DFT results

Crystal & Method & Cu–P distance in the transition state, breaking bond [Å] & Rigid-slab imaginary frequency at the first-order saddle point, given as a positive number [1/cm] & Transition-state net Bader charge of the adsorbate [e] & ΔE$_{ZPE}$‡ for the forward reaction [eV] \\
\hline
reaction Cu(P(CH$_3$)$_3$)* → Cu* + P(CH$_3$)$_3$* on Al/Cu-terminated η2-CuAl(001) (axes b < c < a) & rev-vdW-DF2 & 3.75 & 60 & -0.79 & -0.02 \\